DFT results

[r2SCAN-D4//ωB97X-D3(BJ)] the gas-phase dissociative ionization e⁻ + CrOCl4 → CrOCl3 + Cl⁺ + 2 e⁻ (remark: not checked against measurements): thermochemical threshold at 0 K = 13.79 eV
[r2SCAN] amorphous In-Ga-Zn-O (In:Ga:Zn = 1:1:4), 48 Zn atoms, defect-free, melt-quenched sample 4 (remark: not checked against measurements; a learned potential made the glass): one-sigma scatter of initial-state 1s BE shifts among Zn atoms = 0.34 eV, lowest initial-state Zn 1s core-level shift (CLS) with respect to the mean binding energy = -0.53 eV, largest upward shift of the Zn 1s core-level binding energy from its site-averaged value (initial-state model) = 0.83 eV
[r2SCAN+rVV10] polar orthorhombic Hf₀.₅Zr₀.₅O₂ (space group 29) with cation-site La at 6.25% and compensating O vacancies on 1.56% of the O sublattice, in-plane lattice fixed to the polar phase's (001) plane at -3% biaxial strain, most stable orientation of this phase, one Hf₁₅Zr₁₅La₂O₆₃ special quasirandom structure: effective coordination number (ECN) of O = 3.3, mean bond length at O sites = 2.132 angstrom
[HSE06] 2H-WS2 (space group P63/mmc), Bi on S's site: nearest-neighbour distance dNN of Bi (neighbour: W), charge -1 = 2.78 angstrom, off-center displacement of Bi (charge state -1) = 0.41 angstrom
[ωB97M-V//ωB97X-D3(BJ)] gas-phase reaction CH3C(O)OH + SiCl(OSiH3)3 → HCl + Si(OSiH3)3(OC(O)(CH3)), second reactant: a molecular model of a chloride; surface modeled: silica (remark: not checked against measurements): ΔH of reaction at 298 K = -17.2 kJ/mol, ΔGr at 1 bar and 100 °C = 3.3 kJ/mol, ΔGr at 1 bar and 200 °C = 7.9 kJ/mol, ΔGr at 1 bar and 300 °C = 12.3 kJ/mol, ΔGr at 1 bar and 400 °C = 16.5 kJ/mol
[r2SCAN+rVV10] amorphous phase of SiO₂, one CO molecule, guest in the most stable position of one cell, its centre 3.05 Å from the nearest atom of the empty glass, nearest guest–host pair C–O at 2.99 Å (remark: not checked against measurements; a learned potential made the glass): incorporation energy relative to the isolated gas species (negative if bound) = -0.28 eV, zero-point energy correction to the solution energy = 0.03 eV
[LDA] hexagonal wurtzite Al₀.₆₇Sc₀.₃₃N with 8.33% anion-site P doping, fully relaxed, one Al₃₂Sc₁₆P₄N₄₄ SQS, uniform switching through the layered hexagonal (P6_3/mmc) structure (remark: not checked against measurements): ferroelectric switching barrier = 140.3 meV per formula unit, energy difference between the reversed and initial states at fixed dopant positions = 8.6 meV per formula unit, Psp (half the switching charge along c) = 105.0 μC/cm²
[ωB97M-V//ωB97X-D3(BJ)] gaseous HfCl4(C2H4), name: tetrachloro(ethylene)hafnium: C 2p component of the MO emptied upon vertical ionization = 53 %, Cl 3p component of the MO emptied upon vertical ionization = 44 %, root-mean-square orbital radius r_rms of the electron removed by vertical ionization = 2.4 angstrom
[ωB97M-V/SMD//B3LYP-D4] the third intermediate in the aqueous cleavage of the Ge-O bond of GeCl3-OGeH3 (a cluster model of GeO2) by HF with H3O⁺, 3 further explicit waters, etchant at 1 mol/L, its parts already together, associative path; at this point: adduct: Ge-O Wiberg bond order (bond to the leaving group) = 0.46, IAO atomic charge at the Ge centre = 1.31 e, IAO charge q(O) of the leaving atom = -0.76 e, Wiberg bond order (WBO) of the new germanium–fluorine bond = 0.47
[rev-vdW-DF2] MoO₂Br₂* dissociation to MoO₂Br* + Br* at the (111) surface of molybdenum (remark: the barrier may be too low, as DFT didn't follow the whole path; it probably has a faster way to split): dTS(Mo-Br), breaking bond = 3.21 angstrom, abs(ν_imag) at the TS, rigid slab = 39 cm⁻¹, net atomic Bader charges summed over the adsorbate in the transition state = -2.12 e, ZPE difference between transition state and initial state = -0.01 eV
[LAK + Landauer transport] D022 Al3Nb(112) / 4 atomic planes of hcp Ru(0001) / D022 Al3Nb(112) junction, written from the bottom layer up, lattice-matched with 3:13:3 surface cells, strains up to 2.7%, close-packed rows misoriented by 19° at the lower interface and 19° at the upper, upper lead in the same crystal orientation as the lower (remark: the same calculation in r2SCAN missed its lab check on sharp joins of pure metals; an idealized interface; sensitive to the cell, as the crystal has few channels): areal resistance = 11.5 fΩ m², R̄ = 51.4 %, areal Landauer conductance = 0.04485 ×10¹⁵ S/m²
[PBE0-D3(BJ)//ωB97X-D3(BJ)] gas-phase dissociation ZnMe(NHMe) → ZnMe + NHMe (remark: not checked against measurements): bond cleavage energy at 0 K = 3.09 eV
[r2SCAN ΔSCF on r2SCAN+rVV10 geometries] bare CoSi₂(111) slab whose topmost trilayer is Si–Co–Si, surface Co atom (bonded to 7 Si, and to I of the adsorbate; 0.4 Å below the adsorbate-free surface's top heavy atom) beside intact adsorbed SiH2I2, adsorbed at an areal density of 0.91/nm² (remark: its lab check passed, but had no case like this; at best metastable, as a reacted form is lower): Co 2p3/2 binding energy shift relative to the substrate peak = -0.34 eV, Co 2p3/2 core-level shift excluding final-state screening, relative to the same line of the substrate = -0.13 eV, ΔBE_final(Co 2p3/2) vs. substrate peak = -0.21 eV
[HSE06] dangling bond of O3≡Ge• type near the Ge(001)/GeO₂ interface, 3.7 Å into the amorphous GeO2 from interface 2, total charge +1, reaction: Ge-H + H on an anion → bare Ge + H2 (remark: one path at one site in one model; not checked against measurements): EIS − [E(DB⁰) + E(H₂, gas) + E(h⁺ at Ge VBM)] = -1.19 eV, transition-state energy relative to the isolated neutral dangling bond, gas-phase H₂ and a hole at the Ge valence-band maximum = 0.29 eV, FS energy vs. bare neutral DB, H₂(g) and a hole at the Ge VB edge = 0.25 eV
[r2SCAN+rVV10] single Ir atom on freestanding 1T-SnS₂ monolayer with one S vacancy in the top S layer, in the ground-state configuration: z − z_mid, with z_mid the mid-plane of the sheet = -0.78 angstrom, Bader charge on the Ir atom = -0.17 e, site-projected moment of Ir (Hirshfeld scheme) = 0.30 Bohr magnetons, total magnetisation = 1 Bohr magnetons, distance of closest approach between Ir and S atoms = 2.35 angstrom, distance of closest approach between Ir and Sn atoms = 2.52 angstrom
[r2SCAN+rVV10] a shorted capacitor of polar (Pca21) Hf0.5Zr0.5O2 (001) between NiO2-ended LaNiO3(001) electrodes, 8 cation planes thick, ordered alloy, cubic perovskite LaNiO3 strained to fit the film, abrupt single-domain model, polarization counted from cubic fluorite (remark: this method missed its lab check; the electrode is strained by up to 6.2%; an electrode reconstructed; a band edge is near the Fermi level in r2SCAN+rVV10, so carriers may spill into the film; includes any change in the interface's bonding): electron barrier change ΔΦn upon polarization switching (away from the electrode minus toward it) = 0.40 eV, switching-induced shift of the electron injection barrier, extrapolated to a thick film (P away from minus toward the electrode) = 0.42 eV, effective electrode screening length (λ_eff) = 0.034 angstrom
[PBEsol ΔSCF on r2SCAN+rVV10 geometries] bare tetragonal SrTiO3(001), TiO2-ended, surface Ti atom (bonded to 5 O; 0.1 Å below the surface's top heavy atom; one of 8 alike) (remark: its lab check passed, but had no case like this; the real surface's full reconstruction is left out; less sure for a transition metal in a compound): Ti 2p3/2 binding energy shift relative to the substrate peak = -0.25 eV
[optB88-vdW//rev-vdW-DF2] Al(EtCp)(CH3)2 adsorbed on Al/Ni-terminated NiAl(110) (remark: the same calculation in rev-vdW-DF2 missed its lab check): Ead (negative = bound) = -1.11 eV, formation energy w.r.t. Al(s) + CH₄(g) + H₂(g) = 6.89 eV
[r2SCAN+rVV10 on r2SCAN geometries] bare GaN(10-10), recoil ejection of N from the surface, kick 25° from the outward normal at a random open azimuth to the N atom, which has 3 N-Ga bonds to the surface and is outermost, 0.99 nm² cell at 0 K (remark: not checked against measurements): rigid dissociation energy for loss of neutral N (no atoms relaxed) = 6.99 eV
[PBEsol on HSE06 geometries] SiO2 on 3C-SiC(001), mean line of the regular Si atoms inside the 3C-SiC in a stack (remark: one small model of the interface; the frozen core made Si's shifts 12% too large in test molecules): RMS deviation of per-atom initial-state Si 2p shifts from their mean = 0.05 eV
[scalar-relativistic CCSD(T)] isolated Si⁰–Ge⁰ atom pair, collision: head-on, energy: CM frame, electronic state: lowest found (remark: not checked against measurements): distance of closest approach at 1000 eV = 0.4796 angstrom, distance of closest approach at 3000 eV = 0.3185 angstrom
[r2SCAN] magnesium atom in place of aluminum at the Σ5 [001](210) symmetric tilt grain boundary in L12 Al₃Sc, one solute per 1.12 nm² of boundary area (remark: not checked against measurements): Rice-Wang change in cleavage work per impurity atom (negative when embrittling), impurity at its minimum-energy site on either cleaved surface = -0.39 eV, change in ideal work of separation per area, solute in its most stable free-surface site on either side = -0.06 J m⁻², E(solute at its most stable site on either fracture surface) − E(solute substituted in bulk Al₃Sc) = -0.58 eV
[ωB97M-V//ωB97X-D3(BJ)] gaseous SiF3SiF2 (remark: not checked against measurements): electron affinity (adiabatic) = 2.70 eV
[HSE06] bixbyite indium sesquioxide, defect pair of titanium replacing indium and the oxygen self-interstitial, charge 0, spin 1/2, on the In site with 6 O at a mean 2.19 Å, about C1 symmetry, nucleus: O with 1 Ti at 2.10 Å, 3 In at 2.12 to 2.23 Å and 1 O at 2.40 Å, 2.4 Å from the atom with the most spin (remark: this charge is never the stable one): oxygen-17 hyperfine interaction tensor eigenvalue closest to zero = -4.52 MHz, intermediate-magnitude principal value of the ¹⁷O hyperfine tensor = -4.93 MHz, ¹⁷O principal hyperfine coupling constant (largest in magnitude) = -21.4 MHz, core spin-polarisation contribution to A_iso(¹⁷O) = 4.62 MHz